r2SCAN meta-GGA gives VAlB in Cmcm an E$_{form}$ of -0.58 eV/atom.